Simulation summary

## otherwise hydrogen-terminated Si(110) surface, band of the torsion of SiH bonded to Si (mixed with the bend of H bonded to two Si; one mode per cell) at the reacting site after the step SiH3* → SiH* + H2(g) (at two bonded surface atoms (Si-SiH3 and Si-H)), 1.3 nm² per periodic cell
r2SCAN+rVV10 results
remark: the product may have lower forms
portion of the band attributable to the stated motion: 46 %

## GaAs (F-43m) with Si on 3.7% of the As sites (8.1×10²⁰ cm⁻³), periodic array of neutral dopants, at the undoped r2SCAN lattice, no spin-orbit coupling
r2SCAN results
remark: the same calculation in HSE06 missed its lab check
calculated doping-induced change in the separation of the host-like conduction and valence band edges: -0.036 eV

## OsAl (Pm-3m), interstitial H, most stable site, H next to 2 Os and 2 Al, H taken from H2 gas
r2SCAN+rVV10 on rescaled r2SCAN geometries results
remark: not checked against measurements
solution energy E_sol excluding zero-point energy: 0.55 eV
solution energy E_sol with r²SCAN ZPE: 0.66 eV

## amorphous phase of In-Ga-Zn-O with 2:1:1 cation stoichiometry, O atom (bonded to 3 Ga and 1 Zn; to 2 Ga and 1 Zn without the defect; 2.80 Å from the defect) at interstitial H (charge -1; as a hydroxyl; nearest metals Ga at 2.4 Å, Ga at 2.7 Å, In at 2.7 Å, Ga at 2.8 Å and Ga at 3.1 Å)
LAK on r2SCAN geometries results
remark: such values missed their lab check; a learned potential made the glass; the structure isn't a minimum in HSE06; it may ionize in a larger cell; metals trap two of the electrons, and in HSE06 such forms are almost never as stable as charge +1
¹⁷O quadrupole coupling C_Q (eQV_zz/h): 3.91 MHz

## Al-doped rutile TiO2 with 2 Al replacing Ti and 1 O vacancy per 16 formula units, SQS, no configurational averaging, zero stress, space group: Cm, axes: ideal rutile cell, a ≤ b
PBEsol on r2SCAN+rVV10 geometries results
remark: this method missed its lab check
optical dielectric constant along the a axis: 6.36
ε∞ along b: 6.36
ε∞ along c: 7.51

## Mo (No. 229), substitutional Mg on the Mo site at the 1/2⟨111⟩ edge dislocation, b = 1/2⟨111⟩, ξ ∥ ⟨112⟩, (110) glide plane, defect repeated periodically every 7.7 Å along the line
RPBE on PBEsol geometries results
remark: the same calculation in r2SCAN missed its lab check in other metals
Eb to the dislocation, positive if attractive: 0.68 eV

## a-InGaO (In:Ga = 1:2), O atom (bonded to 3 Ga; 2.50 Å from the defect) at an O vacancy holding two H (charge 0; as two H on metals; the missing O was bonded to 4 Ga; nearest metals Ga at 1.6 Å, Ga at 2.1 Å, Ga at 2.3 Å, Ga at 2.3 Å and Ga at 3.2 Å)
r2SCAN results
remark: such values missed their lab check; a learned potential made the glass
¹⁷O quadrupole coupling C_Q (eQV_zz/h): 6.01 MHz
EFG asymmetry parameter η: 0.06

## MoNi3 (No. 59), a < b setting
r2SCAN with spin–orbit coupling results
remark: not checked against measurements
(ħω_p,a)²: 7.37 eV²
b-axis Drude plasma energy squared: 31.6 eV²
squared Drude plasma frequency (ħω_p)² along c: 5.65 eV²

## dried amorphous SiO2, with strained, exposed Si and 1.4 free OH per nm², F atom (bonded to Si of the surface; 0.6 Å below the adsorbate-free surface's top heavy atom) of reacted F2 (split into 2 × F (on Si)), coverage 0.69 per nm²
r2SCAN+rVV10 results
remark: one small patch, and a learned potential made the glass; the surface is metastable, as it has a lower form; other products may be lower
interatomic distance of the F-Si bond (adsorbate to substrate): 1.57 Å

## CH2* -> CH* + H* on PtSi(011) with Si termination, in the b < a < c setting
RPBE//rev-vdW-DF2 results
activation energy (Ea) relative to the adsorbed reactant state: 1.83 eV

## reaction TeO2Br(g) + e⁻ → TeOBr⁻(g) + O(g)
PBE0-D3(BJ)//ωB97X-D3(BJ) results
remark: not checked against measurements; a ground state's spin is unsure
0 K thermochemical threshold energy: 0.19 eV

## gaseous BMe2(OSiMe3)⁺, doublet, cation of: dimethyl(trimethylsiloxy)borane
ωB97X-D3(BJ) results
shortest B–C bond length (central atom to ligand): 1.607 Å
longest B–C distance from the central atom to a ligand: 1.718 Å
distance between the boron and oxygen atoms: 1.269 Å
angle subtended at B by two C atoms: 109 degrees
min ∠C-B-O: 120 degrees
maximum C–B–O valence angle: 132 degrees

## β-Ga2O3, N–vacancy complex (N_O–V_O), global-minimum configuration found for each charge state
HSE06 results
remark: its two charges lie on unlike sites or axes; not checked against measurements
(+/−) CTL above the VBM: 3.21 eV
pressure derivative of the (+1/-1) level position above the valence-band maximum: -20 meV/GPa
∂(E_CBM − ε(+1/-1))/∂P: 66 meV/GPa

## amorphous phase of In-Ga-Zn-O with 5:1:6 cation stoichiometry, O atom (bonded to 1 In and 3 Zn; 2.84 Å from the defect) at an O vacancy (charge 0; the missing O was bonded to 1 In and 3 Zn; nearest metals In at 1.5 Å, Zn at 1.8 Å, Zn at 1.9 Å, Zn at 2.6 Å and Zn at 3.0 Å)
LAK on r2SCAN geometries results
remark: such values missed their lab check; a learned potential made the glass
¹⁷O quadrupole coupling C_Q (eQV_zz/h): 1.09 MHz

## low-density amorphous InGaZnO4 (5.53 g/cm³), Zn atom (neighbours O at 1.89, 1.95, 2.07 and 2.30 Å; H at 1.79 Å; nearest metal Ga at 2.79 Å; 1.79 Å from the defect) at interstitial H (charge 0; as H on metal; nearest metals Zn at 1.8 Å, In at 2.4 Å, Zn at 2.5 Å, In at 2.9 Å and Ga at 3.2 Å)
r2SCAN results
remark: a learned potential made the glass; the isotropic part lacks core polarization; this form is never the stable one in HSE06
⁶⁷Zn isotropic hf coupling: -71.5 MHz
⁶⁷Zn hyperfine coupling Axx (smallest-magnitude principal value): -59.5 MHz
⁶⁷Zn hyperfine tensor eigenvalue of second-largest magnitude: -67.4 MHz
zinc-67 principal hyperfine parameter A of largest magnitude: -87.6 MHz

## slab model of the monoclinic Hf0.5Zr0.5O2 (-101) surface (P21/c, free-standing, 8 cation layers), alternating Hf/Zr layers, coverage of 3 HF per 35 Å² surface cell on each side
r2SCAN+rVV10 results
remark: not checked against measurements
distance between cation planes 1 and 2, counting inward from the surface (average of top and bottom faces): 1.977 Å
distance between cation planes 2 and 3, counting inward from the surface (average of top and bottom faces): 1.992 Å
distance between cation planes 3 and 4, counting inward from the surface (average of top and bottom faces): 1.980 Å
distance between cation planes 4 and 5, counting inward from the surface (average of top and bottom faces): 1.978 Å

## (100)-oriented orthorhombic Hf0.5Zr0.5O2 on amorphous SiO2, Si atom (bonded to 4 O at 1.60 to 1.63 Å; 0.6 Å into the amorphous SiO2 from the interface) in a stack
HSE06 ΔSCF results
remark: atoms' shifts narrowly missed their lab check; one small model of the interface; the alloy is an ordered stand-in; the frozen core made Si's shifts 12% too large in test molecules
Si 2p chemical shift from the average binding energy in the bulk-like region of the amorphous SiO2: -0.83 eV

## m-HfO2, P dopant on an O site, O site type: 3 × Hf at mean 2.08 Å, spin polarization 0 μB at q = +7 and 1 μB at q = +6
HSE06 results
remark: it has rearranged away from the named sites; one charge is never the lowest (negative U); an unsure charge correction; the host also self-traps holes; such energies were too low in their lab check
vertical emission energy for recombination of a valence band hole with the defect in charge state +6: 0.50 eV
E_abs for hole photoemission to the valence band from q = +7 (vertical): 4.41 eV

## gas-phase reaction YF → Y + F
PBE0-D3(BJ) results
remark: not checked against measurements
bond dissociation enthalpy, ΔH_298: 652.3 kJ mol⁻¹
ΔS_rxn at 298 K and 1 bar: 105 J/(mol K)

## amorphous HfO2 layer between (001)-oriented TiN electrodes with an additional 5.2 oxygen atoms per square nanometre, added N atom (bonded to 1 N at 1.38 Å, 2 Ti at 1.99 to 2.04 Å and 1 Hf at 2.28 Å; 1.2 Å outside the electrode's outer plane) at interstitial N (1.2 Å outside the electrode's outer plane) in a stack
r2SCAN results
remark: one small model of the interface; the stack has a lower, rebuilt form; includes a wider rearrangement of the stack
Bader atomic charge QB(N) in the electronic ground state: -0.92 e

## CH2CHOH/Ni(111) adsorption system
RPBE//rev-vdW-DF2 results
remark: the same calculation in rev-vdW-DF2 missed its lab check
adsorption energy E_ads (negative = bound): -0.09 eV
formation energy E_f with respect to gaseous CH4, H2O and H2: 3.07 eV

## wurtzite AlN with In on 8.33% of the cation sites and Lu on 8.33% of the cation sites, stress-free, one quasi-random Al40In4Lu4N48 cell
r2SCAN results
ε⊥(0) relative to c at fixed strain: 8.54
static dielectric constant along c at fixed strain: 10.21

## zinc- and zirconium-codoped wurtzite GaN, with 12.5% and 12.5% of cation sites occupied, respectively, zero stress, one Ga36Zn6Zr6N48 special quasirandom structure (SQS)
LDA results
remark: not checked against measurements
kt²: 8.6 %

## gas-phase dissociation Ge(tBu)Cl3 → GeCl3 + tBu
ωB97M-V//ωB97X-D3(BJ) results
remark: not checked against measurements
ΔE_diss(0 K): 3.12 eV

## step-and-terrace 4H-SiC(000-1) surface, H-covered, with a step height of one bilayer, reaction Cl(g) + H* → HCl(g) (abstraction by a radical) at a surface Si atom at a step's edge, in-plane supercell area 2.62 nm²
HSE06-D3(BJ)//r2SCAN+rVV10 results
remark: r2SCAN+rVV10 missed its lab check on barriers; a barrierless path may exist; a carrier lies partly on the slab's underside; no saddle was found; the surface has already gained unpaired spins
activation barrier from the adsorbed state: 0.56 eV

## bare Cu(111), reaction Si2Cl6 → Si(SiCl3)Cl2* + Cl*, 0.88 nm² cell, gas at 10 Pa
transition-state theory on rev-vdW-DF2//r2SCAN+rVV10 results
remark: this method missed its lab check on sticking probabilities; a lower, reacted state exists; with estimated vibrations
log10 of the net turnover frequency in s⁻¹ at 150 °C, neglecting competing reactions: -4.2
log10 of the net turnover frequency in s⁻¹ at 250 °C, neglecting competing reactions: -3.4
log10 of the net turnover frequency in s⁻¹ at 350 °C, neglecting competing reactions: -2.9
log10 of the net turnover frequency in s⁻¹ at 450 °C, neglecting competing reactions: -3.1

## amorphous Al2O3 surface with an OH density of 7.2 nm⁻², reaction O-H* + GaMe3 → O-GaMe2* + CH4 (GaMe3 = trimethylgallium) at a full inhibitor layer of aniline (bound by aniline + OH* → C6H6N* + H2O; 4.5 per nm²), less one molecule per cell,, in-plane cell area 1.11 nm²
HSE06-D3(BJ)//r2SCAN+rVV10 results
remark: not checked against measurements; a higher saddle may lie on the way; one patch of a glass that a learned potential made; the slab has a lower form
transition-state energy relative to the separated reactants: 0.41 eV
Ea from the adsorbed state: 1.31 eV
ETS(inhibited) − ETS(uninhibited), each at its best site: 1.20 eV

## IrSi (No. 62), Ir-on-Si antisite defect
LAK + defect scattering theory results
remark: not checked against measurements; the crystal distorts easily, so it may depend on the cell; only the initial slope, as a whole at.% may add far less; may depend on the cell's size; may not be converged with the cell's size
Tr(Δρ0)/(3c) (c → 0): 225 μΩ cm per at.%

## charge-compensated Y/Sc co-doped polar orthorhombic Hf0.5Zr0.5O2 (Pca2_1) with Y on 6.25% and Sc on 6.25% of cation sites and vacancies on 3.12% of O sites, stress-free, one Hf14Zr14Y2Sc2O62 SQS, monodomain, 1 = long axis, 3 = polarization direction with fluorite as the nonpolar reference
PBEsol results
remark: not checked against measurements; the polar phase is strongly distorted
C11: 259 GPa
C22: 403 GPa
C33: 398 GPa
C23: 133 GPa
C13: 87 GPa
C12: 120 GPa

## Heusler Ni2TiGa (No. 225), after r2SCAN structural relaxation
r2SCAN with spin–orbit coupling results
remark: the lattice has imaginary phonons at 295 K in one or more functionals
ρ₀λ product (constant mean free path approximation): 9.77 ×10⁻¹⁶ Ω m²

## amorphous phase of In-Ga-Zn-O with 2:1:2 cation stoichiometry, O atom (bonded to 1 In and 2 Ga; 1.61 Å from the defect) at interstitial H (charge -1; as a hydroxyl; nearest metals Zn at 2.4 Å, Ga at 2.5 Å, Ga at 2.6 Å, In at 2.8 Å and Ga at 2.8 Å)
HSE06 on r2SCAN geometries results
remark: such values missed their lab check; a learned potential made the glass; the structure isn't a minimum in HSE06; it may ionize in a larger cell; metals trap two of the electrons, and in HSE06 such forms are almost never as stable as charge +1; includes a lasting rearrangement of the glass
¹⁷O quadrupole coupling C_Q (eQV_zz/h): -3.72 MHz

## gas-phase dissociation AsEt2 → AsEt + C2H5
ωB97M-V//ωB97X-D3(BJ) results
remark: not checked against measurements
ΔE_diss(0 K): 2.44 eV